Compound  Symmetry  System  Functional  Remark  Result  observed
Ba$_{3}$Sn$_{2}$N$_{2}$  P2$_{1}$/m  -  r2SCAN with the coupling to phonons  -  r2SCAN Sommerfeld coefficient 3.56 mJ/(mol K²)  -
LaB$_{2}$O$_{4}$Cl  P$\bar{1}$  -  r2SCAN+rVV10  -  net magnetization 0.00 μB per atom  -
Tm$_{3}$MgIr$_{4}$  R$\bar{3}$m  -  r2SCAN  4f levels left out  calculated band gap 0.00 eV  -
MoFe$_{2}$B$_{4}$  Immm  -  r2SCAN  -  maximum atomic magnetic moment μ$_{max}$ 1.92 μ_B; magnetic polarization J 0.00 T; absolute spin polarisation at the Fermi level 0.00 %; energy gain of the FM state over the most stable alternative spin configuration -86 meV per magnetic atom  -
VFe$_{4}$Co  P3m1  (11$\bar{2}$0) surface  r2SCAN  -  electron work function 4.81 eV  -
TlPbPS4  Pnma  -  BSE on r2SCAN  -  S K-edge XLD 0.25 Mb; BSE core-exciton binding energy of the first S K-edge peak -0.8 eV  -
Sc2AsTe  R-3m  -  r2SCAN+rVV10  -  net magnetization 0.00 μB per atom  -
Ti$_{5}$Si$_{3}$N  P6$_{3}$/mcm  start: r²SCAN  G0W0@r2SCAN  -  hot-electron lifetime at 2 eV (G0W0) 5.5 fs; hot-electron inelastic mean free path at 2 eV calculated with G0W0 1.2 nm; inelastic lifetime τ of 2 eV holes in the G0W0 approximation 6.5 fs; inelastic mean free path (IMFP) of 2 eV holes from G₀W₀ 1.4 nm; hot-electron inelastic mean free path at 5 eV calculated with G0W0 0.3 nm  -
Sc$_{2}$Ni$_{3}$P$_{4}$  P$\bar{4}$m2  (103) surface, spin-restricted  r2SCAN  -  surface energy 1.19 J m-2  -
luzonite-type In$_{0.25}$Ga$_{0.75}$P  -  -  HSE06  -  calculated E$_{g}$ (direct) 2.08 eV  -
RuPSe  P2$_{1}$/c  -  HSE06, with r2SCAN's spin-orbit correction  -  calculated energy gap of the photodiode's absorbing layer 0.82 eV  -
CuAu-ordered Ga2AsP  P-4m2  -  fully quasi-harmonic phonons in HSE06 (with r2SCAN's k-mesh correction)  -  α$_{V}$/3 (300 K, full QHA, HSE06) 5.6 ×10⁻⁶ K⁻¹  GaP0.5As0.5 (alloy, F-43m): linear thermal expansion coefficient = 5.91 10⁻⁶/K (lattice constant measurements)
LaSc$_{3}$Te$_{6}$  P2$_{1}$/m  (10$\bar{2}$) surface  r2SCAN  perhaps lowered by a distortion  surface energy 0.47 J m-2  -
Fe4Si  I4/m  no spin  r2SCAN  -  mean atomic volume 10.2 A^3/atom  -
Zn$_{2}$PtO$_{4}$  Imma  -  r2SCAN  -  mean atomic volume 11.2 A^3/atom  -
AgAlCl$_{4}$ (silver tetrachloroaluminate)  I$\bar{4}$  -  r2SCAN  -  D$_{calc}$ 2.69 g/cc; decomposition energy (negative if stable) 6 meV per atom; energy of cohesion 3.36 eV per atom  -
TaAl$_{5}$  P6$_{3}$22  (11$\bar{2}$0) surface  r2SCAN+rVV10  -  electron work function 4.24 eV  -
ZrNbC$_{2}$  R$\bar{3}$m  -  phonons alone in r2SCAN, at 300 K  -  electron MFP at 300 K (r²SCAN, incl. SOC correction if any) 5.1 nm; resistivity due to phonon scattering at 300 K, calculated with the r2SCAN functional and any correction for spin-orbit interaction 22.47 uOhm cm  -
TiSn9O20  C2/m  -  r2SCAN  -  largest principal value of the lattice thermal conductivity tensor at 300 K calculated with the r²SCAN functional 28.08 W/m-K  -
zinc-blende InP  F-43m  -  full matrix elements in PBEsol, on HSE06's bands  -  μ$_{h}$ from full matrix elements 220 cm²/(V s)  -
Sr$_{2}$Au  Pnnm  -  Ziman's formula (on r2SCAN's electron-phonon coupling, with PBEsol's spin-orbit correction)  -  r2SCAN phonon-limited temperature coefficient of resistivity α at 300 K with any correction for spin-orbit coupling 0.339 % per K  -
ordered Ta$_{1.5}$Nb$_{0.5}$Se  P4mm  -  r2SCAN+rVV10  -  E$_{form}$ -0.58 eV per atom  -
YMn2PN  Cmcm  -  r2SCAN  -  net magnetization 0.00 μB per atom  -
rosiaite-type strontium metaantimonate  -  (11$\bar{2}$2) surface  r2SCAN  -  surface energy 1.08 J m-2  -